Computed values

Q: What does r2SCAN give for Heusler Co2FeSi(110) (remark: on (110), O next to Fe, H to Co and Fe)?
A: The DFT-r2SCAN reaction barrier for H2O dissociation starting from the free molecule and clean surface is 0.16 eV, the H2O dissociation barrier relative to the adsorbed molecule at the r2SCAN level is 0.68 eV and the r²SCAN transition state energy for dissociative chemisorption of H2O is 0.16 eV.

Q: What does r2SCAN give for the (001) surface of Ta3Nb4B4C4 [Immm] (remark: on (001), O next to Nb, H to C and Nb)?
A: The DFT-r2SCAN reaction barrier for H2O dissociation starting from the free molecule and clean surface is 0.09 eV, the H2O dissociation barrier relative to the adsorbed molecule at the r2SCAN level is 0.68 eV and the r²SCAN transition state energy for dissociative chemisorption of H2O is 0.09 eV.

Task: estimate the r2SCAN result for Co2VN3(031) [Imm2] (remark: on the Co2V side of (031), with the saddle 0.54 eV below the gas).
Answer: DFT-r2SCAN reaction barrier for H2O dissociation starting from the free molecule and clean surface 0.00 eV

Q: What does r2SCAN give for Ga4GeBiAs2(010) [Pmm2] (remark: on the GaAs side of (010), O next to Ga, H to As)?
A: The DFT-r2SCAN reaction barrier for H2O dissociation starting from the free molecule and clean surface is 0.35 eV, the H2O dissociation barrier relative to the adsorbed molecule at the r2SCAN level is 0.94 eV, the r²SCAN transition state energy for dissociative chemisorption of H2O is 0.35 eV and the adsorption energy ΔE_ads of H2O dissociated into neighboring fragments, calculated with r2SCAN is -0.32 eV.

Q: What does r2SCAN give for Pt2CuB(130) [Cmcm] (remark: on (130), with the saddle 0.21 eV below the gas)?
A: The DFT-r2SCAN reaction barrier for H2O dissociation starting from the free molecule and clean surface is 0.00 eV.

Q: What does the study of a molecule's splitting in DFT (r²SCAN, on a path from the gas that only a learned potential relaxed) give for Cr3O5(110) [Cmcm] (remark: on (110))?
A: The DFT-r2SCAN reaction barrier for H2O dissociation starting from the free molecule and clean surface is 0.00 eV.

Task: estimate the r2SCAN result for Co2Ga3(01-11) [P-3m1] (remark: on (01−11), O next to Ga, H to Co).
Answer: DFT-r2SCAN reaction barrier for H2O dissociation starting from the free molecule and clean surface 0.31 eV, H2O dissociation barrier relative to the adsorbed molecule at the r2SCAN level 0.71 eV and r²SCAN transition state energy for dissociative chemisorption of H2O 0.31 eV

Task: estimate the r2SCAN result for Ru3GeSi2(001) [Pmma] (remark: on (001), O next to Ge, H to Ru).
Answer: DFT-r2SCAN reaction barrier for H2O dissociation starting from the free molecule and clean surface 0.93 eV, H2O dissociation barrier relative to the adsorbed molecule at the r2SCAN level 1.16 eV, r²SCAN transition state energy for dissociative chemisorption of H2O 0.93 eV and adsorption energy ΔE_ads of H2O dissociated into neighboring fragments, calculated with r2SCAN 0.06 eV

Q: What does r2SCAN give for ordered TiTa0.5Nb0.5ReAu(001) [Pmma] (remark: on (001), next to Au)?
A: The DFT-r2SCAN reaction barrier for H2O dissociation starting from the free molecule and clean surface is 0.91 eV, the H2O dissociation barrier relative to the adsorbed molecule at the r2SCAN level is 1.21 eV, the r²SCAN transition state energy for dissociative chemisorption of H2O is 0.91 eV and the adsorption energy ΔE_ads of H2O dissociated into neighboring fragments, calculated with r2SCAN is 0.32 eV.

Task: estimate the r2SCAN result for BaCu9Ge4(001) [I4/mcm] (remark: on (001), O next to Ba and Cu, H to Cu).
Answer: DFT-r2SCAN reaction barrier for H2O dissociation starting from the free molecule and clean surface 0.33 eV, H2O dissociation barrier relative to the adsorbed molecule at the r2SCAN level 0.99 eV, r²SCAN transition state energy for dissociative chemisorption of H2O 0.33 eV and adsorption energy ΔE_ads of H2O dissociated into neighboring fragments, calculated with r2SCAN -0.89 eV

Q: What does r2SCAN give for V7Ru8Ga7(010) [Cmmm] (remark: on (010), next to Ga)?
A: The DFT-r2SCAN reaction barrier for H2O dissociation starting from the free molecule and clean surface is 0.14 eV, the H2O dissociation barrier relative to the adsorbed molecule at the r2SCAN level is 0.42 eV, the r²SCAN transition state energy for dissociative chemisorption of H2O is 0.14 eV and the adsorption energy ΔE_ads of H2O dissociated into neighboring fragments, calculated with r2SCAN is -0.99 eV.

Q: What does r2SCAN give for CoRuCu(0001) [P3m1] (remark: on the first side of (0001), next to Cu)?
A: The DFT-r2SCAN reaction barrier for H2O dissociation starting from the free molecule and clean surface is 0.78 eV, the H2O dissociation barrier relative to the adsorbed molecule at the r2SCAN level is 1.09 eV, the r²SCAN transition state energy for dissociative chemisorption of H2O is 0.78 eV and the adsorption energy ΔE_ads of H2O dissociated into neighboring fragments, calculated with r2SCAN is -0.50 eV.

Q: What does r2SCAN give for the (0001) surface of Hf24In7Ga8B24 [P321] (remark: on (0001), O next to In, H to Ga)?
A: The DFT-r2SCAN reaction barrier for H2O dissociation starting from the free molecule and clean surface is 0.66 eV, the H2O dissociation barrier relative to the adsorbed molecule at the r2SCAN level is 0.92 eV, the r²SCAN transition state energy for dissociative chemisorption of H2O is 0.66 eV and the adsorption energy ΔE_ads of H2O dissociated into neighboring fragments, calculated with r2SCAN is -0.19 eV.

Q: What does r2SCAN give for Mg2Ti3N2(0001) [P63/mmc] (remark: on (0001), nearest to Mg)?
A: The DFT-r2SCAN reaction barrier for H2O dissociation starting from the free molecule and clean surface is 0.29 eV, the H2O dissociation barrier relative to the adsorbed molecule at the r2SCAN level is 0.67 eV and the r²SCAN transition state energy for dissociative chemisorption of H2O is 0.29 eV.

Q: What does r2SCAN give for LiSi8As3(001) [P21/m] (remark: on (001), with the saddle 0.51 eV below the gas)?
A: The DFT-r2SCAN reaction barrier for H2O dissociation starting from the free molecule and clean surface is 0.00 eV.

Q: What does r2SCAN give for WNi5Cu3(001) [Pmmn] (remark: on (001), O next to Cu, H to Cu and Ni)?
A: The DFT-r2SCAN reaction barrier for H2O dissociation starting from the free molecule and clean surface is 0.21 eV, the H2O dissociation barrier relative to the adsorbed molecule at the r2SCAN level is 0.78 eV, the r²SCAN transition state energy for dissociative chemisorption of H2O is 0.21 eV and the adsorption energy ΔE_ads of H2O dissociated into neighboring fragments, calculated with r2SCAN is -0.68 eV.

Task: estimate the r2SCAN result for the (010) surface of Co3Pt4Si [Cmmm] (remark: on (010), next to Pt).
Answer: DFT-r2SCAN reaction barrier for H2O dissociation starting from the free molecule and clean surface 0.54 eV, H2O dissociation barrier relative to the adsorbed molecule at the r2SCAN level 0.95 eV, r²SCAN transition state energy for dissociative chemisorption of H2O 0.54 eV and adsorption energy ΔE_ads of H2O dissociated into neighboring fragments, calculated with r2SCAN 0.26 eV

Task: estimate the r2SCAN result for CoNi2Si6(0001) [P-3m1] (remark: on (0001), O next to Si, H to Ni).
Answer: DFT-r2SCAN reaction barrier for H2O dissociation starting from the free molecule and clean surface 0.26 eV, H2O dissociation barrier relative to the adsorbed molecule at the r2SCAN level 0.44 eV and r²SCAN transition state energy for dissociative chemisorption of H2O 0.26 eV

Task: estimate the r2SCAN result for Hf8In4N5(0001) [R-3m] (remark: on (0001), next to In).
Answer: DFT-r2SCAN reaction barrier for H2O dissociation starting from the free molecule and clean surface 0.78 eV, H2O dissociation barrier relative to the adsorbed molecule at the r2SCAN level 1.04 eV, r²SCAN transition state energy for dissociative chemisorption of H2O 0.78 eV and adsorption energy ΔE_ads of H2O dissociated into neighboring fragments, calculated with r2SCAN 0.00 eV

Task: estimate the r2SCAN result for ordered TiGe0.5Si1.5(130) [C2] (remark: on the TiGeSi side of (130), with the saddle 0.61 eV below the gas).
Answer: DFT-r2SCAN reaction barrier for H2O dissociation starting from the free molecule and clean surface 0.00 eV

Q: What does r2SCAN give for Ta2NbC2S(0001) [P63/mmc] (remark: on (0001), with the saddle 0.57 eV below the gas)?
A: The DFT-r2SCAN reaction barrier for H2O dissociation starting from the free molecule and clean surface is 0.00 eV.

Task: estimate the r2SCAN result for Rb2MgAlGe2(100) [Pmma] (remark: on (100), with the saddle 0.57 eV below the gas).
Answer: DFT-r2SCAN reaction barrier for H2O dissociation starting from the free molecule and clean surface 0.00 eV

Q: What does r2SCAN give for Ti2NbN4(0001) [P-3m1] (remark: on (0001), with the saddle 0.02 eV below the gas)?
A: The DFT-r2SCAN reaction barrier for H2O dissociation starting from the free molecule and clean surface is 0.00 eV.

Task: estimate the r2SCAN result for Hg3Ti6N4(0001) [P63/mmc] (remark: on (0001), nearest to Hg).
Answer: DFT-r2SCAN reaction barrier for H2O dissociation starting from the free molecule and clean surface 1.30 eV, H2O dissociation barrier relative to the adsorbed molecule at the r2SCAN level 1.51 eV and r²SCAN transition state energy for dissociative chemisorption of H2O 1.30 eV

Task: estimate the r2SCAN result for the (131) surface of Ir3Si [Cmcm] (remark: on (131), with the saddle 0.31 eV below the gas).
Answer: DFT-r2SCAN reaction barrier for H2O dissociation starting from the free molecule and clean surface 0.00 eV

Q: What does r2SCAN give for TaWBC(010) [Cmcm] (remark: on (010), with the saddle 0.35 eV below the gas)?
A: The DFT-r2SCAN reaction barrier for H2O dissociation starting from the free molecule and clean surface is 0.00 eV.

Q: What does r2SCAN give for CrIr3(112) [I4/mmm] (remark: on (112), with the saddle 0.17 eV below the gas)?
A: The DFT-r2SCAN reaction barrier for H2O dissociation starting from the free molecule and clean surface is 0.00 eV.

Q: What does r2SCAN give for Ge9Sb2(001) [Pmma] (remark: on (001), next to Ge)?
A: The DFT-r2SCAN reaction barrier for H2O dissociation starting from the free molecule and clean surface is 0.24 eV, the H2O dissociation barrier relative to the adsorbed molecule at the r2SCAN level is 0.60 eV, the r²SCAN transition state energy for dissociative chemisorption of H2O is 0.24 eV and the adsorption energy ΔE_ads of H2O dissociated into neighboring fragments, calculated with r2SCAN is -1.15 eV.

Task: estimate the r2SCAN result for perovskite Ti3AlC(100) (remark: on the TiAl side of (100), with the saddle 0.32 eV below the gas).
Answer: DFT-r2SCAN reaction barrier for H2O dissociation starting from the free molecule and clean surface 0.00 eV

Q: What does r2SCAN give for Ti2AgC(001) [Pmmn] (remark: on (001), with the saddle 0.02 eV below the gas)?
A: The DFT-r2SCAN reaction barrier for H2O dissociation starting from the free molecule and clean surface is 0.00 eV.

Q: What does r2SCAN give for the (110) surface of Rh2ZnAl [Fm-3m] (remark: on (110), O next to Al, H to Rh)?
A: The DFT-r2SCAN reaction barrier for H2O dissociation starting from the free molecule and clean surface is 0.06 eV, the H2O dissociation barrier relative to the adsorbed molecule at the r2SCAN level is 0.47 eV and the r²SCAN transition state energy for dissociative chemisorption of H2O is 0.06 eV.

Q: What does r2SCAN give for Ti4ZnN2(130) [Cmcm] (remark: on (130), with the saddle 0.56 eV below the gas)?
A: The DFT-r2SCAN reaction barrier for H2O dissociation starting from the free molecule and clean surface is 0.00 eV.